## rhombohedral Fr$_{3}$SbTe$_{3}$ (R3m), anion: Te
r2SCAN+D4 results
ΔE$_{hydrolysis}$ (to H$_{2}$Te): 0.84 eV per H₂O

## tetragonal Cu$_{11}$Mg$_{2}$BeInSn$_{5}$Te$_{20}$ (I$\bar{4}$), anion: Te
r2SCAN+rVV10 results
ΔE$_{hydrolysis}$ (to H$_{2}$Te): -1.16 eV per H₂O